compound & case & functional & remark & result \\
\hline
single Ca adatom on a free-standing pristine 1H-TaS$_{2}$ monolayer & transition state for permeation through the layer & rev-vdW-DF2 & - & out-of-plane distance from the center plane of the sheet 0.40 angstrom; net atomic charge of Ca from Bader analysis 1.33 e; atomic moment of calcium by Hirshfeld analysis 0.00 Bohr magnetons; net spin moment 0 Bohr magnetons; r$_{min}$(Ca–S) 2.55 angstrom; r$_{min}$(Ca–Ta) 3.14 angstrom \\
one Sc adatom on Stone-Wales-defective free-standing graphene & as adsorbed & r²SCAN+rVV10 & this method missed its lab check & out-of-plane distance from the center plane of the sheet 1.65 angstrom \\
Cu adatom on freestanding perfect graphene, biaxially stretched by 4% & as adsorbed & r²SCAN+rVV10 & this method missed its lab check & out-of-plane distance from the center plane of the sheet 2.01 angstrom \\
lone Ti adatom on a suspended h-BN sheet, one layer thick, with a tetravacancy of one N and its three neighbours, its 6 edge atoms replaced by O & transition state for permeation through the layer & r²SCAN+rVV10 & - & out-of-plane distance from the center plane of the sheet 0.02 angstrom; net atomic charge of Ti from Bader analysis 0.78 e; atomic moment of titanium by Hirshfeld analysis 2.41 Bohr magnetons; net spin moment 2 Bohr magnetons; r$_{min}$(Ti–O) 2.35 angstrom; r$_{min}$(Ti–B) 2.74 angstrom \\
single Ni atom on free-standing graphene with a six-atom vacancy (one ring removed) whose 6 edge atoms are each terminated by one F & transition state for permeation through the layer & r²SCAN+rVV10 & - & out-of-plane distance from the center plane of the sheet 0.92 angstrom; net atomic charge of Ni from Bader analysis 0.81 e; atomic moment of nickel by Hirshfeld analysis 0.28 Bohr magnetons; net spin moment 0 Bohr magnetons; r$_{min}$(Ni–C) 1.84 angstrom; r$_{min}$(Ni–F) 1.87 angstrom \\
one Zr atom on free-standing graphene with a divacancy whose 4 rim atoms each carry one H & at its deepest site & r²SCAN+rVV10 & a lower state that displaces an atom of the sheet isn't counted & out-of-plane distance from the center plane of the sheet 0.90 angstrom; net atomic charge of Zr from Bader analysis 1.77 e; atomic moment of zirconium by Hirshfeld analysis 0.00 Bohr magnetons; net spin moment 0 Bohr magnetons; r$_{min}$(Zr–C) 2.26 angstrom \\